First-principles data

r²SCAN molecular dynamics gives the recoil ejection of HfF from the surface of fluorine-modified monoclinic HfO₂(1̄11) (formerly bare, O substituted by 2 F, 3.1 per nm²) (Hf at z_top − 1.78 Å (z_top = highest atom), HfF kicked as one unit along the outward normal with its shared ligands, bonded to the surface via 4 Hf-O, 2 Hf-F and 1 F-Hf, A = 1.31 nm², T = 0 K, 16.55 eV recoil, single trajectory, fragment = kicked atoms + ligands that went with them − any that came off) (remark: may be off, as the trajectory didn't conserve energy well) a restoring force on the departing fragment at 14.38 fs of 6.64 eV/Å, a restoring force on the departing fragment at 26.82 fs of 6.90 eV/Å, a restoring force on the departing fragment at 43.66 fs of 5.77 eV/Å, a restoring force on the departing fragment at 63.08 fs of 4.94 eV/Å, a restoring force on the departing fragment at 88.12 fs of 1.33 eV/Å and a restoring force on the departing fragment at 116.91 fs of 2.18 eV/Å.